| compound | space group | system | theory | result | expt. |
|---|---|---|---|---|---|
| Be2MoSi2N5 | P3m1 | transition: Curie | r2SCAN linear response | Weiss temperature from linear-response exchange parameters 540 K; spin-wave bandwidth (linear response) 483 meV | - |
| SrHgSiS$_4$ | No. 40 | - | DFT-PBE | volume per atom 24.9 Å³/atom | - |
| CaFe2O4-type BaLa$_2$O$_4$ | - | - | DFT-HSE06 | calculated energy gap 4.51 eV | - |
| lead beryllium titanium oxide PbBe$_2$TiO$_5$ | No. 160 | - | DFT-r2SCAN | calculated E$_g$ (direct) 3.45 eV | - |
| L10 FeNi | - | transition: Curie | PBE linear response | Weiss temperature from linear-response exchange parameters 1391 K; spin-wave bandwidth (linear response) 365 meV | - |
| FeWO4Br | Imm2 | - | r2SCAN+U+rVV10 | ΔE$_f$ -1.71 eV/atom | - |
| iron silicide FeSi | No. 191 | - | DFT-r2SCAN | maximum magnetic moment on an individual atom 1.67 μB; saturation magnetization 0.00 T; magnitude of the spin polarization at the Fermi level 0.0 %; magnetic energy difference ΔE = E$_{other}$ − E$_{FM}$ (lowest-energy other order) -22.2 meV per magnetic atom | FeSi (phase not stated): saturation moment per atom = 0.1 μB (5 K, disordered alloy, per Fe atom, magnetisation measurements) |
| LaGa$_2$ intermetallic | No. 191 | - | DFT-PBE | magnetic moment per atom 0.00 μ_B/atom | - |